Calculations on Ni<sub>4</sub>ZnO<sub>5</sub> (No. 71) with HSEsol (remark: not the ground state) yield a largest spin moment on one atom of 1.750 μB.
With PET-OMat-S (machine-learned potential), we obtain for the (11-20) face of Cu<sub>3</sub>Sn (No. 194) (8.2 Å thick) a surface energy of 0.98 J/m².
Calculations on a neutral Sr-on-In antisite defect (site 1 of 5) in SrIrIn<sub>6</sub> (No. 51) (relative to the pure elements, supercell of 32 atoms) with r2SCAN yield a formation energy of 0.78 eV.
Calculations on Cd substituting for Zn in Tl2ZnSnSe4 (I-42m) (1 in 4) with HSE06 yield a calculated widest gap near the Fermi level of 1.139 eV and a calculated gap between filled and empty levels of 1.139 eV.
With optB88-vdW, we obtain for TiSi3C4 (Cm) a calculated smallest direct gap of 2.046 eV.
Calculations on a Mo atom occupying a Mn lattice site in CsCl-type MnPd (1 of 16 replaced) with r2SCAN (remark: not the ground state; doubtful) yield a lattice constant a of 3.117 Å, a mean distance from the doped site to its 8 nearest neighbours of 2.738 Å and a change in volume per atom of 0.542 %.
With optB86b-vdW, we obtain for a sheet of AsP (P21/m) (2 layers) an electron affinity of 4.45 eV.
With r2SCAN, we obtain for Ti substituting for Ta (16-fold site) in Ta (P63/mmc) (1 in 36) a density of states within about 0.4 eV of the Fermi level of 0.811 states/eV per atom.